Calculated properties

We ran rVV10 on a sheet of CrSCl [Pmmn] (1 layer) and found that its electron affinity is 5.76 eV.
Measurements on Li2ZnGeS4 (β, monoclinic, Pc) find a band gap of 3.49 eV. When Li2ZnGeS4 [Fmm2] is calculated with DFT-HSE06, the theoretical band gap is 3.43 eV.
We ran DFT-HSE06 on the (11-20) surface of NaGdSe2 [R-3m] (8.3 Å film) and found that its electron affinity is 2.64 eV.
When a neutral V<sub>Fe</sub> center in FeK<sub>2</sub>O<sub>6</sub>I [Fm-3m] (supercell of 40 atoms) is calculated with r²SCAN+rVV10 (remark: not the ground state), the total spin magnetic moment of the cell is 18 μB and the maximum site-projected spin moment is 4.012 μB.